Simulation summary

Q: What does LDA give for antipolar orthorhombic (Pbca) Hf₀.₅Zr₀.₅O₂ doped with 12.5 cat.% Ce (clamped to the polar phase's (001) plane at -2% biaxial strain, in its own lowest orientation, one quasi-random Hf14Zr14Ce4O64 cell) (remark: not checked against measurements)?
A: The relative energy (polar Pca2_1 film = 0) is -35.0 meV per formula unit.

Q: What does r2SCAN give for N-doped m-Hf₀.₅Zr₀.₅O₂ (P21/c), 3.12% of anion sites substituted, with 1.56% compensating O vacancies (clamped to the polar phase's (111) plane at +2% biaxial strain, in its own lowest orientation, one quasi-random Hf16Zr16O61N2 cell) (remark: not checked against measurements)?
A: The relative energy (polar Pca2_1 film = 0) is -21.9 meV per formula unit.

Q: What does r2SCAN+rVV10 give for the antipolar Pbca phase of HfO₂ with Al and Nb substituted on 6.25% and 6.25% of the cation sites, respectively (clamped to the polar phase's (001) plane at -2% biaxial strain, in its own lowest orientation, one quasi-random Hf28Al2Nb2O64 cell) (remark: not checked against measurements)?
A: The relative energy (polar Pca2_1 film = 0) is -16.6 meV per formula unit.

Task: estimate the LDA result for zinc-doped ZrO₂, monoclinic P21/c polymorph, 3.12% cation-site substitution, 1.56% of O sites vacant as compensation (clamped to the polar phase's (001) plane at +2% biaxial strain, in its own lowest orientation, one quasi-random Zr31ZnO63 cell) (remark: not checked against measurements).
Answer: relative energy (polar Pca2_1 film = 0) -70.2 meV per formula unit

Task: estimate the r2SCAN result for N-doped m-ZrO₂ (P21/c), 3.12% of anion sites substituted, with 1.56% compensating O vacancies (clamped to the polar phase's (111) plane at -2% biaxial strain, in its own lowest orientation, Zr32O61N2 cell) (remark: not checked against measurements; the monoclinic phase is strongly distorted).
Answer: relative energy (polar Pca2_1 film = 0) -5.7 meV per formula unit

Task: estimate the HSE06 on r2SCAN+rVV10 geometries result for Hf₀.₅Zr₀.₅O₂:La,Ta (6.25 and 6.25 cat%, respectively) in the monoclinic P21/c phase (clamped to the polar phase's (001) plane at 0% biaxial strain, in its own lowest orientation, one quasi-random Hf14Zr14La2Ta2O64 cell) (remark: not checked against measurements).
Answer: relative energy (polar Pca2_1 film = 0) -36.5 meV per formula unit

Q: What does r2SCAN+rVV10 give for Pca2₁ HfO₂ with 6.25% Y on cation sites, compensated by vacancies on 1.56% of O sites (clamped to the polar phase's (111) plane at 0% biaxial strain, in its own lowest orientation, one quasi-random Hf30Y2O63 cell) (remark: not checked against measurements)?
A: The relative energy (polar Pca2_1 film = 0) is 0.0 meV per formula unit.

Task: estimate the HSE06 on r2SCAN+rVV10 geometries result for the antipolar o-phase of ZrO₂ with space group P 2_1/b 2_1/c 2_1/a (Pbca) (clamped to the polar phase's (011) plane at -1% biaxial strain, in its own lowest orientation) (remark: not checked against measurements).
Answer: relative energy (polar Pca2_1 film = 0) -10.8 meV per formula unit

Q: What does LDA give for Pca2₁ Hf₀.₅Zr₀.₅O₂ with 12.5% Ga on cation sites, compensated by vacancies on 3.12% of O sites (clamped to the polar phase's (001) plane at 0% biaxial strain, in its own lowest orientation, one quasi-random Hf14Zr14Ga4O62 cell) (remark: not checked against measurements)?
A: The relative energy (polar Pca2_1 film = 0) is 0.0 meV per formula unit.

Task: estimate the HSE06 on r2SCAN+rVV10 geometries result for tetragonal (P42/nmc) HfO2 with Ca on 6.25% of the cation sites and compensating vacancies on 3.12% of the O sites (clamped to the polar phase's (001) plane at -2% biaxial strain, in its own lowest orientation, one quasi-random Hf30Ca2O62 cell) (remark: the same calculation in r2SCAN+rVV10 missed its lab check; the tetragonal cell is distorted, and is tetragonal only on average).
Answer: relative energy (polar Pca2_1 film = 0) -10.7 meV per formula unit

Task: estimate the r2SCAN+rVV10 result for Pca2₁ Hf₀.₅Zr₀.₅O₂ with 6.25% Lu on cation sites, compensated by vacancies on 1.56% of O sites (clamped to the polar phase's (111) plane at -2% biaxial strain, in its own lowest orientation, one quasi-random Hf15Zr15Lu2O63 cell) (remark: not checked against measurements).
Answer: relative energy (polar Pca2_1 film = 0) -0.7 meV per formula unit

Q: What does LDA give for ZrO₂ + 6.25 at.% Ba (cation basis), orthorhombic Pbca, antipolar, with 3.12% of O sites empty to balance the dopant charge (clamped to the polar phase's (111) plane at -2% biaxial strain, in its own lowest orientation, one quasi-random Zr30Ba2O62 cell) (remark: not checked against measurements)?
A: The relative energy (polar Pca2_1 film = 0) is -32.4 meV per formula unit.